gaseous GeF3I⁻, doublet, anion of: trifluoroiodogermane; ωB97X-D3(BJ); largest F–Ge–I bond angle: 150 °